First-principles data

| crystal | symmetry | functional | result |
|---|---|---|---|
| YPt3Be2 | P6/mmm | r2SCAN | density 12.87 g/cm³; cohesive energy 5.84 eV/atom; states at Fermi level 0.227 per eV per atom |
| CaAs2O6 | P6_3/mcm | r2SCAN | shear modulus 65 GPa; Young's modulus 167 GPa |
| BaHfN2 | Pna21 | DD-RSH-CAM with spin-orbit coupling | computed excess of the least direct gap over the band gap by DD-RSH-CAM 0.00 eV |
| MgZn2Cl6 | C2/c | HSE06 | computed band gap 5.52 eV |